Q: What does GGA-PBE give for the (100) facet of monoclinic GaAl5 (C2/m) (18.1 Å film)?
A: The D(E) averaged from about 0.2 eV below to about 0.2 eV above E_F is 0.436 states/eV per atom.

Task: estimate the PBE0@PBE result for the (100) facet of orthorhombic Li2Bi2Se3S (Imm2) (14.0 Å film).
Answer: IP 5.5 eV

Q: What does GGA-PBE give for a Bi atom occupying a Te lattice site (Bi_Te) in a sheet of Hf3S5Te (1 in 4)?
A: The substitutional energy is 2.2 eV.

Q: What does PET-OMat-S (machine-learned potential) give for the (001) facet of monoclinic MgPt2Al (P2_1) (14.9 Å film)?
A: The surface formation energy is 1.2 J m-2.

Q: What does GGA-PBE give for the (010) facet of orthorhombic Ag2O3 (Fdd2) (12.9 Å film)?
A: The calculated band-gap energy is 0.2 eV.

Q: What does GGA-PBE give for Bi substituting for Sn in TiSnS4 (Imma) (1 in 6)?
A: The lattice constant a is 6.910 Å, the lattice parameter b is 7.599 Å, the lattice parameter c is 10.47 Å, the avg. dopant–NN distance (6 neighbors) is 2.780 Å and the relative change in mean atomic volume is 2.048 %.

Q: What does GGA-PBEsol give for the (001) facet of fcc Ni (12.1 Å film)?
A: The calculated band-gap energy is 0.0 eV.
As measured, bulk Ni (Fm-3m) has a band gap of 0 eV (a metal, no gap).

Q: What does GGA-PBE give for cubic Li3TlTe3 (Pm-3m)?
A: The D(E) averaged from about 0.4 eV below to about 0.4 eV above E_F is 0.376 states/eV per atom.